DFT results

According to r2SCAN+rVV10//rev-vdW-DF2, MoH2(EtCp)2 adsorbed on Mo(110) (remark: the same calculation in rev-vdW-DF2 missed its lab check on binding energies) has a harmonic free energy of adsorption at 10 Pa and 200 °C of -3.97 eV, a harmonic free energy of adsorption at 10 Pa and 300 °C of -3.68 eV and a harmonic free energy of adsorption at 10 Pa and 400 °C of -3.39 eV.